Calculated properties

When GdPbCsS4 (space group P21) is calculated with r2SCAN+rVV10, the shear modulus is 12 GPa and the Young's modulus is 31 GPa. We ran PBE on GaCuNiSc (space group F-43m) and found that its shear modulus is 33 GPa and its Young's modulus is 92 GPa. When VAl2BeO6 (space group Pna21) is calculated with r2SCAN+U, the shear modulus is 144 GPa and the Young's modulus is 359 GPa. We ran r²SCAN on PtNiNb (space group Ama2) (NM calculation) and found that its shear modulus is 72 GPa and its Young's modulus is 195 GPa. When SnPt3 (space group I4/mmm) is calculated with PBE, the shear modulus is 30 GPa and the Young's modulus is 85 GPa. We ran r2SCAN+U on double perovskite MnCoLu2O6 and found that its shear modulus is 87 GPa and its Young's modulus is 228 GPa. We ran r²SCAN on Ni4CaSi2 (space group I4/mcm) and found that its shear modulus is 43.8 GPa and its Young's modulus is 120 GPa. We ran PBE on NdIr2B2 (space group Fddd) and found that its shear modulus is 52 GPa and its Young's modulus is 143 GPa. We ran PBE on BaMg2Al2N4 (space group P4/m) and found that its shear modulus is 79 GPa and its Young's modulus is 194 GPa. We ran r²SCAN on cubic SiP2 (NM calculation) and found that its shear modulus is 89 GPa and its Young's modulus is 214 GPa. When NbTaCN (space group R3m) is calculated with r²SCAN, the shear modulus is 169.7 GPa and the Young's modulus is 431 GPa. When RbGeBr3 (space group I4/mcm) is calculated with r2SCAN+rVV10, the shear modulus is 12 GPa and the Young's modulus is 31 GPa. When NaReN2 (space group P-6m2) is calculated with r²SCAN, the shear modulus is 116 GPa and the Young's modulus is 291 GPa. When goethite (FeO(OH)) (space group Pnma) is calculated with r2SCAN+rVV10, the shear modulus is 69 GPa and the Young's modulus is 176 GPa. We ran r²SCAN on PtMg2Ca (space group Cmcm) and found that its shear modulus is 24 GPa and its Young's modulus is 61 GPa. When SnTi5S4 (space group P-6m2) is calculated with PBE, the shear modulus is 69 GPa and the Young's modulus is 174 GPa. We ran r²SCAN on NaSbO2 (space group C2/c) and found that its shear modulus is 21.9 GPa and its Young's modulus is 55 GPa. We ran r²SCAN on double perovskite AlSr2SbO6 and found that its shear modulus is 118 GPa and its Young's modulus is 290 GPa. We ran PBE on BaNd2NiO5 (space group Immm) and found that its shear modulus is 55 GPa and its Young's modulus is 143 GPa. When La2LiSbO6 (space group P21/c) is calculated with r²SCAN, the shear modulus is 57.6 GPa and the Young's modulus is 144 GPa. We ran r²SCAN on TaTi3C2N2 (space group R-3m) and found that its shear modulus is 209 GPa and its Young's modulus is 507 GPa. We ran r²SCAN on PbGe2O6 (space group P-31m) and found that its shear modulus is 98 GPa and its Young's modulus is 251 GPa. We ran r²SCAN on Tc4MoN3 (space group P-6m2) and found that its shear modulus is 174 GPa and its Young's modulus is 450 GPa. When AgCsF2 (space group I4/mcm) is calculated with r2SCAN+rVV10, the shear modulus is 14 GPa and the Young's modulus is 35 GPa.